First-principles data

With r²SCAN+U, we obtain for UOCl2 (space group Pbam) a volume magnetization μ_0M of 0.25 T.
With DFT-r2SCAN, we obtain for Ca3Cu4Zn4 (space group Immm) a CIE 1976 lightness of 90, a color coordinate a* of -1, a CIELAB b* of 5 and a metric chroma C*_ab of 5.
Calculations on CsNa2Ge17 (space group Fd-3m) with DFT-r2SCAN yield a Ge 4s partial density of states at the Fermi level per eV per Ge atom of 0.099 and a Ge 4p partial density of states at the Fermi level per eV per Ge atom of 0.21.
With r²SCAN+U, we obtain for Rb4Ac3PuO8 (space group R-3m) a Pu 6d orbital occupancy per atom of 1.2, an occupied Pu 6d band center relative to the valence band maximum of -3.51 eV, a Pu 5f orbital occupancy per atom of 5.2, an occupied Pu 5f band center relative to the valence band maximum of -0.56 eV, an O 2p orbital occupancy per atom of 4.9 and an occupied O 2p band center relative to the valence band maximum of -3.10 eV.
Calculations on BaRh3Si2 (space group P6/mmm) with DFT-r2SCAN yield a mean atoms-in-molecules (AIM) basin volume for Ba of 22.4 Å³, a mean atoms-in-molecules (AIM) basin volume for Rh of 19.0 Å³ and a mean atoms-in-molecules (AIM) basin volume for Si of 12.3 Å³.
Calculations on MnZr3Se6 (space group R-3) with DFT-r2SCAN yield an average volume per atom of 23.4 Å^3/atom.
Calculations on orthorhombic Nd2NiO4 (space group Cmce) with r²SCAN+U yield a V_zz at the Ni nucleus of 10.1 ×10²¹ V/m², an EFG asymmetry (Ni) of 0.03, a modulus of the nickel nuclear quadrupole coupling e²Qq/h of 39.5 MHz and a position of the highest-frequency peak in the nickel NQR spectrum of 19.8 MHz.
With DFT-r2SCAN, we obtain for La6Co3In (space group P21/m) a plasma frequency of 1.59 eV, a r.m.s. Fermi speed of 2.02 ×10⁵ m/s, a ρ·λ of 44.2 ×10⁻¹⁶ Ω m², a ħω_p,min of 1.09 eV, a maximum plasma frequency of 2.02 eV and a ρλ along the most favorable axis of 32.2 ×10⁻¹⁶ Ω m².
Calculations on IrCu5Zn6 (space group Cmmm) with DFT-r2SCAN yield an Ir 5d orbital occupancy per atom of 8.6, an occupied Ir 5d band center relative to the Fermi level of -2.72 eV, a Cu 3d orbital occupancy per atom of 9.8, an occupied Cu 3d band center relative to the Fermi level of -3.41 eV, a Zn 3d orbital occupancy per atom of 10 and an occupied Zn 3d band center relative to the Fermi level of -7.76 eV.
Calculations on ZnSn2As3 (space group Cc) with r²SCAN+rVV10 (remark: elastically unstable) yield an elastic stiffness C44 of -24.0 GPa, an elastic stiffness C55 of 13.3 GPa, an elastic stiffness C66 of 17.8 GPa, an elastic stiffness C15 of -8.7 GPa, an elastic stiffness C25 of -9.7 GPa and an elastic stiffness C35 of -4.9 GPa.
With DFT-r2SCAN, we obtain for SrMg12 (space group I4/mmm) (remark: metallic, and in good metals electrons carry most of the heat) an electronic thermal conductivity from the Wiedemann–Franz law at 300 K of 57 W/m·K, a K/μ of 1.43, a longitudinal wave velocity of 5.94 km s⁻¹, a transverse acoustic velocity of 3.57 km s⁻¹, a mean sound velocity v_m of 3.95 km s⁻¹, a θ_Debye of 403 K and a minimum lattice thermal conductivity of 0.85 W/m·K.
With DFT-r2SCAN, we obtain for Ti3Ni4Zn (space group R-3m) an unscreened Drude ħω_p of 3.36 eV, a minimum unscreened plasma energy over polarizations of 3.13 eV, a lowest bulk plasmon energy of 14.91 eV, a solar absorptivity of the opaque material of 45 %, a visible light transmittance of a 10 nm film of 26 % and a width of the hyperbolic region of 0.00 eV.
With DFT-r2SCAN, we obtain for Zr2Ru (space group Cmcm) a Fermi-level density of states of 0.68 per eV per atom.
With DFT-r2SCAN, we obtain for TaV5Mo2 (space group I4/mmm) an ε_1 at 633 nm of -0.61 and an imaginary relative permittivity (2nk) at 633 nm of 25.
With DFT-r2SCAN, we obtain for CsCdZnF6 (space group Imma) a V_zz at the Zn nucleus of -1.13 ×10²¹ V/m², an EFG asymmetry (Zn) of 0.20, a modulus of the zinc nuclear quadrupole coupling e²Qq/h of 3.34 MHz and a position of the highest-frequency peak in the zinc NQR spectrum of 0.993 MHz.
Calculations on PbCdInCl5 (space group C2/c) with r²SCAN+rVV10 yield a modulus of the indium nuclear quadrupole coupling e²Qq/h of 127 MHz and a position of the highest-frequency peak in the indium NQR spectrum of 20.8 MHz.
With r²SCAN+rVV10, we obtain for the 99Ru Mössbauer spectrum of RuIBr2 (space group Amm2) a Ru isomer shift relative to Ru metal of -0.67 mm/s, a signed quadrupole coupling constant (QCC) of Ru of 1.10 mm/s, a V_zz at the Ru nucleus of 14.2 ×10²¹ V/m² and an EFG asymmetry (Ru) of 0.13.
Calculations on La5Mg4Ga4 (space group I4/m) with DFT-r2SCAN yield a distance between the nearest magnesium and gallium atoms of 2.81 Å and a distance between the nearest lanthanum and gallium atoms of 3.24 Å.
Calculations on Ag2MgSnTe4 (space group I-42m) with r²SCAN+rVV10 yield an Ag 4d orbital occupancy per atom of 9.9, an occupied Ag 4d band center relative to the valence band maximum of -3.89 eV, a Sn 5s orbital occupancy per atom of 1.4, an occupied Sn 5s band center relative to the valence band maximum of -8.23 eV, a Sn 5p orbital occupancy per atom of 2.2 and a Te 5s orbital occupancy per atom of 1.8.
Calculations on Ca2Cu3Ga5 (space group P-4m2) with DFT-r2SCAN yield an ε_2^inter(3 eV) of 13 and an ε_2^inter(5 eV) of 5.8.
Calculations on Sc2Pd3Zn (space group P-3m1) with DFT-r2SCAN yield a Fermi-level density of states of 0.47 per eV per atom.
Calculations on perovskite-type Sc3InB with DFT-r2SCAN yield a B 2p orbital occupancy per atom of 2.8 and an occupied B 2p band center relative to the Fermi level of -1.23 eV.
With DFT-r2SCAN, we obtain for MnCu3 (space group Pmmn) a nearest-neighbour spacing d(Cu–Cu) of 2.54 Å and a distance between the nearest manganese and copper atoms of 2.56 Å.
Calculations on LiBiHfS4 (space group Imma) with DFT-r2SCAN yield a ΔE_hull of 5 meV/atom, a cohesive energy of 4.43 eV per atom, a theoretical density of 5.22 g/cm3 and a spin-orbit-corrected formation energy per atom of -1.225 eV per atom.